compound, space group, case, functional, remark, computed band-gap energy [eV]
Ge2Si2Ti3V, Pm, -, HSE06, -, 0.0
C2H6Zn, P21/c, at 1 GPa, HSE06+D3, -, 5.5
V8Pd, I4/mmm, at 3 GPa, LDA, -, 0.0
BeMg2Zn2Te5, R3m, -, AM05+U, -, 1.7
NiO4Ta, I-4m2, -, HISS, "doubtful: a missing or small moment may come from starting with too little spin, or none", 0.0
Al6AsSb5, P3m1, -, r2SCAN, -, 0.8
AlInN4Sc2, Pm, "+2% uniaxial strain along [010], other dimensions held", PBEsol, -, 1.7
AlAs2GaO8, I-4m2, -, HSE06, -, 4.3
AlHf2, P63/mmc, -, LDA, -, 0.0
Ga2Zr, P6/mmm, +3% shear strain between [0001] and [11-20], HSE06, -, 0.0
ScCuSnS3, P21/m, on the lattice of YCuSnS3, HSE06, -, 1.7
Bi2Ge2O7, C2/m, at 12 GPa, AM05, -, 2.2
Hf2Se8TiZr, P3m1, -, HISS+SOC, -, 0.9
Au3Ga2Sr, P6/mmm, -, PBEsol, -, 0.0
NaGaSnO4, I-4, -, HSE06, -, 4.2
Ag2CaSnSe4, I-42m, -, r2SCAN, -, 1.0